First-principles data

Task: estimate the DFT-PBE result for BeFeNiSi(110) in F-43m (3.8 Å slab) (remark: doubtful: it includes the strain energy of another functional's geometry).
Answer: surface energy 2.5 J/m2

Q: What does DFT-PBE give for CaC2-type lanthanum dicarbide(110) (11.0 Å slab)?
A: The surface energy is 0.6 J/m2.

Q: What does PET-OMAD-S (machine-learned potential) give for scheelite-type zirconium silicate(001) (13.1 Å slab)?
A: The surface energy is 1.1 J/m2.

Q: What does PET-OMat-S (machine-learned potential) give for ordered In<sub>0.5</sub>Ga<sub>0.5</sub>P<sub>0.5</sub>As<sub>0.5</sub>(11-20) in P3m1 (8.1 Å slab)?
A: The surface energy is 0.5 J/m2.

Task: estimate the SevenNet-l3i5 (machine-learned potential) result for the (010) surface of Si2COS in Cc (6.2 Å film).
Answer: surface energy 0.0 J/m2

Q: What does DFT-PBE give for a (001) slab of CoB (cobalt monoboride) in Pnma (5.8 Å slab) (remark: doubtful: it includes the strain energy of another functional's geometry)?
A: The surface energy is 3.1 J/m2.

Task: estimate the DFT-PBE result for NiAs-type molybdenum mononitride(10-10) in P6<sub>3</sub>/mmc (10.0 Å slab) (remark: doubtful: it includes the strain energy of another functional's geometry).
Answer: surface energy 1.2 J/m2

Task: estimate the revPBE+D3(BJ) result for orthorhombic zinc germanium nitride(100) in Pna2<sub>1</sub> (5.4 Å slab) (remark: doubtful: it includes the strain energy of another functional's geometry).
Answer: surface energy 2.0 J/m2